We ran PBEsol ΔSCF on r2SCAN geometries on the complex formed by substitutional Sc on the Hf site and substitutional Sr on the Hf site in HfZrO4 (hafnium zirconate) (space group #7) (polar orthorhombic phase, Hf and Zr in alternate (001) planes, charge -1, atom: Sr with 8 O at 2.34 to 2.92 Å, part of the defect) (remark: such values missed their lab check, which had only other elements) and found that its Sr 3d binding energy minus that of strontium substituting for hafnium in charge state -2 is 1.09 eV.
We ran RPBE//r2SCAN+rVV10 on the etch step (*Si)3Si(OH) + HF(g) → (*Si)2SiF(OH) + *SiH (HF breaking the Si-Si back bond) on OH-terminated Si(111) (one OH per top-layer Si) (1.15 nm² cell) (remark: not checked against measurements) and found that its E_ads = E(surface + reactant) − E(surface) − E(reactant) is -0.40 eV and its product energy relative to the separated reactants is -0.08 eV.
When a BP/MoSSe bilayer with BP on top and MoSSe ordered S-Mo-Se from the bottom, in AbA Ac stacking (sites lettered from the bottom, anions in capitals, strained to a common lattice) is calculated with rev-vdW-DF2 (remark: not checked against measurements), the dipole potential step (upper vacuum relative to lower vacuum) is 874.0 mV.
We ran r2SCAN+rVV10 on a surface O atom (bonded to Ta, and to Si of the adsorbate; accepting an H bond from O; 1.1 Å below the adsorbate-free surface's top heavy atom) beside reacted SiH2Cl2 (split into ClH2Si (on O) and Cl (on Ta)) on amorphous Ta2O5 bearing 4.7 OH groups per square nanometer (coverage 0.79 per nm²) (remark: one small patch, and a learned potential made the glass; the surface is metastable, as it has a lower form; other products may be lower) and found that its r(O-Ta) is 2.00 angstrom, its length of the O-Si bond to the adsorbed species is 1.61 angstrom and its H···acceptor distance of the hydrogen bond accepted from O is 2.28 angstrom.
When a bilayer of GaSe-type Ga2SSe (S-Ga-Ga-Se from the bottom) on HfS2 in AbC CaaC stacking (sites lettered from the bottom, anions in capitals, strained to a common lattice) is calculated with HSE06-D3(BJ) on r2SCAN+rVV10 geometries (remark: not checked against measurements; sensitive to the layer spacing, which this method didn't relax), the energy relative to AbC AbbA stacking is 105.81 meV per unit cell.
When a Pca2_1 Hf0.5Zr0.5O2 (111) slab in vacuum (6 cation layers) (polar axis c, Hf and Zr in alternate planes, with 1 × (OH⁻ added on the positive face and H⁺ added on the negative face), doped with 1 Sr for Hf and 1 O vacancy per 45 Å² cell, dopants in the middle layers) is calculated with r2SCAN+rVV10 (remark: not checked against measurements; the doped film is only metastable; includes a rearrangement of a face), the E_sol (from rock-salt SrO, releasing m-HfO2) is 1.064 eV per Sr.
When the reaction C5H5* → C5H4* + H* (ligand's decomposition on a metal; following CpH → C5H5* + H) on pristine W(110) surface (1.13 nm² cell) is calculated with r2SCAN+rVV10, the R(C-H) in the transition-state geometry, bond broken is 1.62 angstrom and the lower-bound estimate of the transition structure's imaginary frequency is 1207 cm⁻¹.
When a surface Ga atom (bonded to 3 N, and to C of the adsorbate; 0.1 Å above the adsorbate-free surface's top heavy atom; one of 2 alike) beside reacted AlEt3 (split into C2H5Al (on Ga and N) and 2 × C2H5 (on Ga)) on bare GaN(10-10) (coverage 1.01 per nm²) is calculated with r2SCAN on r2SCAN+rVV10 geometries (remark: other products may be lower), the ground-state q_Bader(Ga) is 1.48 e and the final-state Bader charge of Ga, including the core-hole charge is 1.76 e.
When the complex formed by substitutional N on the Se site and a missing Se atom in 2H-tungsten(IV) selenide (space group #194) (2H polytype, at the measured lattice, charge +1, C3v symmetry, local vibrational mode: the highest of 2, 2-fold degenerate) is calculated with RPBE, the harmonic frequency is 699 cm⁻¹.
When a wurtzite-type Al0.86B0.14N(0001) capacitor with Si-terminated NiSi2(111) electrodes at zero bias (8 cation planes thick, ordered alloy with zigzag chains of the rarer cation, fluorite-type NiSi2 strained to fit the film, abrupt single-domain model) is calculated with r2SCAN+rVV10 (remark: not checked against measurements; the electrode is strained by up to 5.8%; an electrode reconstructed), the Pz(mid-film structure) − Pz(layered hexagonal) at zero field is 140.7 μC cm⁻², the electric displacement field at the center of the film is 142.5 μC cm⁻² and the relative change in out-of-plane lattice spacing from bulk to film center at the same in-plane lattice is 0.2 %.
We ran r²SCAN on an O atom (bonded to 4 Zn; 3.57 Å from the defect) at an O vacancy (charge +2; the missing O was bonded to 2 Ga and 1 Zn; nearest metals Ga at 1.9 Å, Zn at 2.2 Å, Zn at 3.3 Å, Zn at 3.5 Å and Zn at 3.5 Å) in amorphous Ga-Zn oxide (Ga:Zn = 1:5) (remark: not checked against measurements; a learned potential made the glass; includes a lasting rearrangement of the glass; without the cell's charged background, about 0.2 eV higher per unit of positive charge; with the core hole its sign may differ) and found that its initial-state chemical shift of the O 1s binding energy from its mean in the defect-free film is -0.31 eV and its O 1s binding energy shift in the initial-state approximation, relative to the same atom without the defect is -0.10 eV.
We ran transition-state theory on r2SCAN+rVV10 on the reaction O-H* + SiI4 → O-SiI3* + HI (first ligand exchange) on α-cristobalite SiO2(101) with a single-silanol surface concentration of 4.9 × 10¹⁴ cm⁻² (1.63 nm² cell) (remark: this method missed its lab check on barriers) and found that its base-10 logarithm of the forward reaction rate (s⁻¹ per vacant site) for the gaseous reactant at 1 Torr and 100 °C is -7.9, its base-10 logarithm of the forward reaction rate (s⁻¹ per vacant site) for the gaseous reactant at 1 Torr and 200 °C is -6.4, its base-10 logarithm of the forward reaction rate (s⁻¹ per vacant site) for the gaseous reactant at 1 Torr and 300 °C is -5.4, its base-10 logarithm of the forward reaction rate (s⁻¹ per vacant site) for the gaseous reactant at 1 Torr and 400 °C is -4.7, its log10(k/s⁻¹) from the adsorbed state at 100 °C is -2.7 and its log10(k/s⁻¹) from the adsorbed state at 200 °C is 0.4.
When InAs (F-43m) with Cl on 3.12% of the As sites (5.6×10²⁰ cm⁻³) (periodic array of neutral dopants, at the undoped r2SCAN+rVV10 lattice, site symmetry mm2, no spin-orbit coupling) is calculated with LAK on r2SCAN geometries (remark: not checked against measurements; the host is distorted throughout the cell), the valence-band shift ΔEv relative to the undoped crystal, aligned at the host cores is -0.046 eV, the Bloch spectral weight of the VB edge is 87 %, the Cl contribution to the valence band maximum is 0.7 %, the host-core-aligned shift of the conduction band minimum (CBM) with doping is 0.218 eV, the remaining spectral weight at the bottom of the conduction band is 71 % and the percentage contribution of chlorine to the conduction band minimum (CBM) is 0.7 %.
When Be substituting for Si at the C-core basal-plane 30° Shockley partial in SiC (carborundum) (space group #186) (4H polytype, Burgers vector 1/3⟨1-100⟩, line along ⟨11-20⟩, glide plane (0001), core structure: glide set, with its core atoms paired along the line, one defect per 12.3 Å of line) is calculated with r²SCAN, the dNN(Be) at the dislocation core, q = -1 is 1.78 angstrom, the q_Löwdin(Be) at the dislocation core, defect charge q = -1 is 1.49 e, the local magnetic moment of Be at the dislocation core, charge state -1 (Hirshfeld partitioning) is 0.03 μ_B, the distance from the dislocation core center to the most stable site, q = -1 is 1.8 angstrom and the excess Voronoi volume, in the undecorated dislocation core, of the lowest-energy site for defect charge -1 is 11.6 %.
When the etch step (*Ge)(*GeH)2GeCl + HCl(g) → (*GeH)2GeCl2 + *GeH (HCl breaking the Ge-Ge back bond) on H-terminated Ge(110) (one H per surface Ge atom) (1.36 nm² cell) is calculated with transition-state theory on RPBE//r2SCAN+rVV10 (remark: r2SCAN+rVV10 missed its lab check on barriers), the base-10 logarithm of the reaction rate in s⁻¹ per unoccupied site, starting from the gaseous reactant at 1 Torr and 25 °C is -29.4, the base-10 logarithm of the reaction rate in s⁻¹ per unoccupied site, starting from the gaseous reactant at 1 Torr and 250 °C is -15.2 and the base-10 logarithm of the reaction rate in s⁻¹ per unoccupied site, starting from the gaseous reactant at 1 Torr and 600 °C is -7.5.
When a Ti atom (in C6H18N3Ti; bonded to 3 N, and to 3 Pd of the surface) of the adsorbed product of the step Ti(NMe2)4 → Ti(NMe2)3* + NMe2* on bare Pd(111) surface (coverage 0.95 per nm²) is calculated with RPBE ΔSCF on r2SCAN+rVV10 geometries (remark: not checked against measurements; the product may have lower forms; less sure for a transition metal in a compound), the core-level Ti 2p3/2 binding-energy shift (relative to Ti bonded to 4 N in gaseous Ti(NMe2)4, after adding the adsorbate-free surface's work function) is -0.36 eV.